DFT results

When the CHCHC(C)O + O → CCHC(C)O + OH reaction with all species adsorbed on Mo(321) is calculated with RPBE//rev-vdW-DF2 (remark: not checked against measurements), the reaction energy (each species adsorbed separately) is 0.29 eV.